{"compound": "amorphous In-Ga-Zn oxide (In:Ga:Zn = 3:1:1)", "system": "14 Zn atoms, defect-free, quenched sample 6", "method": "DFT-r2SCAN", "remark": "not checked against measurements; a learned potential made the glass", "mean initial-state Zn 1s binding-energy shift (of the 11 bonded to 4 O, relative to the mean of all) [eV]": -0.09}